Computed values

SnWS₃Se (No. 156) by DFT (LDA) -> theoretical highest occupied to lowest unoccupied eigenvalue gap 0.000 eV
CdHg₂ZnS₂Se₂ (No. 25) by DFT-PBEsol -> atomic volume 25 Å³ per atom
Cu (Fm-3m), (110) surface, 6.2 Å film by DFT-PBEsol (remark: doubtful: it includes the strain energy of another functional's geometry) -> surface energy per unit area 1.9 J/m^2; vs observed: Cu (Fm-3m): mean surface energy = 1.65 J/m²
wurtzite ZnS (P63mc), (11-20) surface, 3.8 Å film by HSE06@PBE -> theoretical E_gap 4.3 eV; vs observed: bulk ZnS (2H, P63mc): band gap = 3.91 eV (2 K, gap at Gamma)
(11-20) hexagonal delafossite ScCuO₂ surface, 4.8 Å film by HSEsol -> valence band maximum below the vacuum level 4.8 eV
SnGeSi18 (Cm) by BLYP (remark: doubtful: it includes the strain energy of another functional's geometry) -> enthalpy of formation 0.1 eV atom⁻¹
cubic SrTiO3 (Pm-3m), Hf substituting for Ti, 1 in 7 by PBEsol0 -> theoretical largest energy gap near the Fermi level 4.175 eV, theoretical highest occupied to lowest unoccupied eigenvalue gap 4.175 eV; vs observed: undoped SrTiO3 (perovskite, Pm-3m): band gap = 3.25 eV (indirect)
(010) TiIrO₄ surface (No. 65), 12.9 Å film by revPBE -> electronic density of states near the Fermi level (within about 0.2 eV) 0.459 states/eV per atom
HfWO₄ (No. 7) by DFT (LDA) (remark: doubtful: it includes the strain energy of another functional's geometry) -> enthalpy of formation -2.9 eV atom⁻¹
InScAl₄N₆ (No. 156), Sc_Al[0] (site 3 of 4), 36-atom cell by DFT-PBEsol -> average outward displacement of the defect's nearest neighbors 0.143 Å, max. displacement of host atoms 0.161 Å
LiAlO2 (P41212), (001) surface, 7.9 Å film by HSE06@PBE -> theoretical minimum vertical band gap 5.401 eV
In5P2AsSb2 (R3m), (11-20) surface, 4.4 Å film by DFT-r2SCAN -> valence band maximum below the vacuum level 5.3 eV
Zr4NbC3N2 (Imm2) by DFT-PBEsol -> atomic volume 12 Å³ per atom
SrAlSi (No. 187), Va_Sr[0], 24-atom cell by RPBE -> electronic density of states near the Fermi level (within about 0.4 eV) 0.365 states/eV per atom
WGeSi (No. 107), In_Ge, 1 in 9 by PET-MAD-S 1.6 (machine-learned potential) -> ΔE_sub 1.3 eV
(11-20) Al₂PAs surface (No. 160), 7.9 Å film by PBE+D3(BJ) -> E_vac − E_CBM 4.3 eV
Al2CO (P-6m2), (11-20) surface, 6.9 Å film by DFT-PBEsol -> valence band maximum below the vacuum level 5.3 eV
delta′-NbN by SCAN -> electronic density of states near the Fermi level (within about 0.4 eV) 0.184 states/eV per atom
Co₃NiSi₈ (No. 47), Ge_Si (next to 4 Co), 1 in 16 by DFT-PBE -> ΔE_sub 0.7 eV
TiNb₂TaC₄ (No. 10), Ti_Ta[0], 32-atom cell by DFT-r2SCAN -> electronic density of states near the Fermi level (within about 0.4 eV) 0.321 states/eV per atom
Mg₃ZnS₄ (No. 221) by PBE0@PBE -> theoretical largest energy gap near the Fermi level 1.687 eV, theoretical highest occupied to lowest unoccupied eigenvalue gap 1.687 eV
SnGe₂SiO₈ (No. 2) by PBEsol+D3 -> formation energy referenced to the C2/m phases of Ge₃SiO₈ and Sn₃SiO₈ 28.74 meV per atom
AlGa₃B₂P₆ (No. 6) by RPBE -> theoretical E_gap 0.9 eV
Co₄HfZrSi₄ (No. 65) by SevenNet-0 (machine-learned potential) -> G_VRH 55.53 GPa, E_Hill 150.6 GPa, ω_max(Γ) of the simulation cell 472.1 1/cm, formation energy referenced to the I4/mmm phases of Co₂HfSi₂ and Co₂ZrSi₂ -0.129 meV per atom, ν_H 0.356, v_L (polycrystal) 5.711 km s⁻¹
HfWCN (No. 156), Nb_Hf, 1 in 9 by DFT-r2SCAN -> electronic density of states near the Fermi level (within about 0.4 eV) 0.351 states/eV per atom
(111) Ag₃Pd surface (No. 221), 4.7 Å film by DFT-PBE -> WF 4.8 eV
Sn₄Se₅S₃ (No. 8), atomically thin sheet, 2 layers by PBE+D3(BJ) (remark: doubtful) -> E_vac − E_CBM 5.3 eV
WMoSi4 (C2/m), (100) surface, 15.6 Å film by DFT-PBE -> WF 4.5 eV
TaMoSe₄ (No. 8), atomically thin sheet, 2 layers by PBE+D3(BJ) -> WF 5.4 eV
(11-20) MgZnO₂ surface (No. 156), 4.9 Å film by DFT-PBE -> surface energy per unit area 1.1 J/m^2
Li₂Si (No. 166), Cd_Li (11-fold site), 1 in 16 by DFT-PBEsol -> cell parameter a 4.351 Å, lattice parameter c 18.27 Å, mean dopant–neighbour distance over the 11 closest atoms 2.893 Å, volumetric strain based on volume per atom -0.033 %
YCl, sheet by SCAN -> theoretical E_gap 0.0 eV